Within r2SCAN with spin-orbit coupling, TlPb$_{3}$S$_{3}$F (R3m, No. 160) is found to have a proportion of conduction band edge spin polarization along one axis, r2SCAN meta-GGA of 95 %, a spin splitting at the bottom of the conduction band with the r2SCAN meta-GGA of 40 meV, a fraction of the valence-band-edge spin texture along a single axis (r2SCAN) of 50 %, a r²SCAN spin-splitting energy ΔE at the VBM of 48 meV and an α$_{R}$ (CBM, r2SCAN) of 0.59 eV Å.
Within r2SCAN with spin-orbit coupling, TlPb$_{2}$Se$_{2}$F (P3m1, No. 156) is found to have a proportion of conduction band edge spin polarization along one axis, r2SCAN meta-GGA of 86 %, a spin splitting at the bottom of the conduction band with the r2SCAN meta-GGA of 31 meV, a fraction of the valence-band-edge spin texture along a single axis (r2SCAN) of 50 %, a r²SCAN spin-splitting energy ΔE at the VBM of 112 meV and an α$_{R}$ (CBM, r2SCAN) of 0.50 eV Å.
Li$_{2}$HgI$_{4}$ (I$\bar{4}$, No. 82) was studied in r2SCAN with spin-orbit coupling, where its proportion of conduction band edge spin polarization along one axis, r2SCAN meta-GGA equals 50 %, its spin splitting at the bottom of the conduction band with the r2SCAN meta-GGA equals 2 meV, its r²SCAN spin-splitting energy ΔE at the VBM equals 0.000 meV, its r2SCAN valence-band split-off energy equals 0.911 eV and its r2SCAN k-linear spin-splitting coefficient at the CBM equals 0.11 eV Å.
Within r2SCAN with spin-orbit coupling, CsSnBiAs$_{2}$ (P3m1, No. 156) is found to have a proportion of conduction band edge spin polarization along one axis, r2SCAN meta-GGA of 50 %, a spin splitting at the bottom of the conduction band with the r2SCAN meta-GGA of 197 meV, a r²SCAN spin-splitting energy ΔE at the VBM of 65 meV, an α$_{R}$ (CBM, r2SCAN) of 1.86 eV Å and a valley splitting at the valence band maximum (r2SCAN) of 0.000 meV.
Within r2SCAN with spin-orbit coupling, In2AlAsTe3 (Pm) is found to have a proportion of conduction band edge spin polarization along one axis, r2SCAN meta-GGA of 90 %, a spin splitting at the bottom of the conduction band with the r2SCAN meta-GGA of 26 meV, a fraction of the valence-band-edge spin texture along a single axis (r2SCAN) of 85 %, a r²SCAN spin-splitting energy ΔE at the VBM of 14 meV and an α$_{R}$ (CBM, r2SCAN) of 1.20 eV Å.
Within r2SCAN with spin-orbit coupling, RbHf$_{2}$AsS$_{3}$ (Cm, No. 8) is found to have a proportion of conduction band edge spin polarization along one axis, r2SCAN meta-GGA of 100 %, a spin splitting at the bottom of the conduction band with the r2SCAN meta-GGA of 7 meV, a fraction of the valence-band-edge spin texture along a single axis (r2SCAN) of 99 %, a r²SCAN spin-splitting energy ΔE at the VBM of 20 meV and an α$_{R}$ (CBM, r2SCAN) of 0.39 eV Å.
K$_{3}$Pb$_{2}$Sn$_{4}$H$_{3}$ (P31m, No. 157) was studied in r2SCAN with spin-orbit coupling, where its proportion of conduction band edge spin polarization along one axis, r2SCAN meta-GGA equals 50 %, its spin splitting at the bottom of the conduction band with the r2SCAN meta-GGA equals 91 meV, its r²SCAN spin-splitting energy ΔE at the VBM equals 0.000 meV, its α$_{R}$ (CBM, r2SCAN) equals 3.37 eV Å and its Rashba parameter at the VBM (r2SCAN) equals 0.02 eV Å.
LiGaGe-type lithium zinc antimonide was studied in r2SCAN with spin-orbit coupling, where its proportion of conduction band edge spin polarization along one axis, r2SCAN meta-GGA equals 50 %, its spin splitting at the bottom of the conduction band with the r2SCAN meta-GGA equals 4 meV, its fraction of the valence-band-edge spin texture along a single axis (r2SCAN) equals 50 %, its r²SCAN spin-splitting energy ΔE at the VBM equals 42 meV and its r2SCAN valence-band split-off energy equals 0.667 eV.